Computed values

Calculations on LaYCu2O4 (space group P-3m1, trigonal) ((1,1) superlattice) with DFT-r2SCAN (remark: doubtful) yield a harmonic mean of the directional hole effective masses of 3.000 m0.